Simulation summary

Task: estimate the HSE06 on r²SCAN geometries result for an O atom (bonded to 2 In and 1 Ga; 2.22 Å from the defect) at interstitial H (charge +1; as a hydroxyl; nearest metals In at 2.5 Å, Zn at 2.6 Å, In at 2.6 Å, Zn at 2.7 Å and Ga at 2.9 Å) in underdense amorphous InGaZnO4 of density 5.53 g/cm³ (remark: such values missed their lab check; a learned potential made the glass; includes a lasting rearrangement of the glass).
Answer: C_Q (e²qQ/h) of ¹⁷O 5.75 MHz